Computed values

Ga5Mn2 (P4/mbm, tetragonal), -1.5% (001) biaxial strain / PBEsol+DMFT / max. long-lived d moment (PM state): 2.084 μB / maximum equal-time d-shell moment: 2.699 μB
Cd2Pb2SeTe3 (I4/mmm, tetragonal), lattice parameters set to Sn2Cd2SeTe3 values / hybrid DFT (HSE06) / density of states N(E) averaged over approximately E_F ± 0.2 eV: 0.139 states/eV per atom
CSe2 (P42/mnm), started as P42/mnm / DFT (LDA) (remark: doubtful: it relaxed to a cell whose proportions differ from the given one's by over 8%) / volume per atom: 26.2 Å3/atom
I3TlZn (C2/m, monoclinic) / DFT (LDA) / optical absorption threshold at 10 per micron: 2.908 eV / reflectance (589 nm): 22.91 % / index of refraction n for 589 nm light: 2.836 / imaginary part of the refractive index at 589 nm: 0.000 / index of refraction n for 193 nm light: 1.711 / imaginary part of the refractive index at 193 nm: 1.643